Calculated properties

Ba₂NaO [Cmme] was studied in r2SCAN+rVV10, where its minimum plasma energy over polarizations equals 2.11 eV, its middle principal plasma frequency normalised by the highest equals 0.90, its total solar absorptance of a smooth, flat surface equals 46 %, its light transmittance τ_v of a layer of thickness 200 nm under daylight illumination equals 0.00 %, its −ε_1/ε_2 at 555 nm equals 0.82 and its R at 555 nm equals 45 %.